Crystal	Space group	System	Functional	Result	experiment
TcKF5	C2/c, monoclinic	-	r2SCAN+rVV10	computed bandgap energy 1.86 eV	-
Zr2ThF12	C2/m, monoclinic	-	PBE0	ΔHf -4.08 eV per atom	-
MoO2Cl2	Fmm2	-	vdW-DF3-opt2	computed band gap of the free-standing monolayer 2.39 eV	-
W2VNb	Immm, orthorhombic	-	r²SCAN	shear modulus 71 GPa; modulus of elasticity 194 GPa	-
ZnMnSc	P4122, tetragonal	-	r²SCAN	average volume per atom 16.9 Å^3/atom	-
CaThOs4P4	P4/mmm	-	r²SCAN	computed bandgap energy 0.00 eV	-
Lu3Rh2In4	P-6	-	PBE	net magnetization 0.00 μB/atom	-
BiRaNa	P-62m, hexagonal	-	r2SCAN+rVV10	average volume per atom 38.8 Å^3/atom	-
MnI2	Pbcn, orthorhombic	-	r2SCAN+U+rVV10	crystal density 5.15 g/cm³; energy above the lowest-energy combination of other phases 63 meV per atom	MnI2 (P-3m1): density = 5 g/cm³
NbCr2O6	P42/mnm, tetragonal	-	r2SCAN+U	maximum local magnetic moment 2.15 μ_B; saturation magnetic polarisation Js 0.62 T; abs((N_↑ − N_↓)/(N_↑ + N_↓)) at EF 100 %; FM stabilisation energy against the most favourable competing order 35 meV per magnetic atom	-
LiC8I	P3, trigonal	-	r2SCAN+rVV10	computed bandgap energy 0.19 eV	-
Li2Fe2S2O8F3	P1, triclinic	element: Li	r2SCAN+U	energy above hull after full Li removal 114 meV per atom	-
wolframite-type TaGaO4	-	-	r2SCANh	average volume per atom 10.5 Å^3/atom	-
Ni2MoWP4	Pmmn, orthorhombic	-	r²SCAN	crystal density 8.07 g/cm³; energy above the lowest-energy combination of other phases -2 meV per atom; E_coh 5.12 eV per atom; DOS at EF 0.25 per eV per atom	-
FrCs2AgAt4	Cm	-	r2SCAN+rVV10	average volume per atom 49.0 Å^3/atom	-
LiGeI3	P3m1, trigonal	-	DD-r2SCANH with spin-orbit coupling	DD-r2SCANH minimum direct gap minus fundamental gap 0.00 eV	-
Ag3SbS3	Cc, monoclinic	-	r2SCAN+rVV10	crystal density 5.81 g/cm³; E_coh 3.22 eV per atom	Ag3SbS3 (R3c): density = 5.85 g/cm³
TiFe2Ni3O8	R-3m, rhombohedral	-	HSE06	Eg (HSE06) 2.70 eV	-
BCl3	P63/m, hexagonal	-	r2SCAN+D4	net magnetization 0.00 μB/atom	-
CrRbCl2	P4/mmm, tetragonal	-	r²SCAN	computed bandgap energy 1.97 eV	-
ZnCoGe	F-43m, cubic	-	r²SCAN	ΔHf 0.08 eV per atom	-
CsSr2Br4Cl	I4/mcm	-	r2SCAN with spin-orbit coupling	r²SCAN spin-splitting energy ΔE at the VBM 0.000 meV; valence-band-edge Rashba constant calculated with r²SCAN 0.00 eV Å; r2SCAN spin splitting at the conduction band minimum 0.000 meV; r²SCAN conduction-band-edge Rashba constant 0.00 eV Å; valley splitting energy at the top of the valence band with the r2SCAN meta-GGA 0.000 meV	-
Ni4ScCe	F-43m, cubic	-	r²SCAN	crystal density 8.11 g/cm³; E_coh 4.81 eV per atom; DOS at EF 1.08 per eV per atom	-
WBaK2O5	Imm2, orthorhombic	-	r²SCAN	crystal density 5.35 g/cm³; energy above the lowest-energy combination of other phases 10 meV per atom; E_coh 5.36 eV per atom	-
Bi2Cd2Rb	P-3m1, trigonal	-	r²SCAN	ΔHf -0.23 eV per atom	-
Rh5LaSi3	Cmcm, orthorhombic	-	r²SCAN	net magnetization 0.00 μB/atom	-
TlAlF4	I4/mcm	-	r²SCAN	computed minimum direct band gap 4.74 eV	-
Na3O3N	Amm2, orthorhombic	-	PBE	average volume per atom 14.6 Å^3/atom	-
SnHgF6	R-3, rhombohedral	-	HSE06	computed minimum direct band gap 4.45 eV	-
CoAuSb2	P-3m1	-	r²SCAN	crystal density 10.41 g/cm³; energy above the lowest-energy combination of other phases 88 meV per atom; E_coh 3.32 eV per atom; DOS at EF 0.51 per eV per atom	-
Sn2PdEr	Cmcm, orthorhombic	-	PBE	crystal density 9.29 g/cm³; energy above the lowest-energy combination of other phases 43 meV per atom; DOS at EF 0.34 per eV per atom	-
LiBeCl3	C2	-	r²SCAN	bulk modulus 15 GPa	-